formula; symmetry; case; theory; remark; hole mass (harmonic mean over directions) [m_e]
Sr3Ti2SnO9; P4/mmm; +2.4% uniaxial strain along [100]; PBE; doubtful; 1.211
orthorhombic SiS2; Ibam; at 4 GPa; LDA; -; 0.973